DFT results

| Crystal | System | Functional | Remark | Result |
|---|---|---|---|---|
| interstitial hydrogen just below the Ni/Si-terminated (010) surface of NiSi | axes b < a < c, 1.7 H atoms/nm², most stable site up to 2.15 Å deep | RPBE on rescaled rev-vdW-DF2 geometries | the same calculation in rev-vdW-DF2 missed its lab check on pure metals | E_abs(H) vs. ½ H2(g) (exothermic if < 0) 0.89 eV; energy with respect to surface-adsorbed H 1.22 eV |
| interstitial sulfur just below the ruthenium (0001) surface | 1.7 S nm⁻², minimum-energy site for 2.15 Å ≤ depth ≤ 4.3 Å | r²SCAN+rVV10 on rescaled rev-vdW-DF2 geometries | the same calculation in rev-vdW-DF2 missed its lab check on pure metals; metastable, as a structure with a displaced host atom lies lower | S incorporation energy referenced to gaseous H2S minus H2 (negative means exothermic) 4.24 eV; energy with respect to surface-adsorbed S 6.97 eV |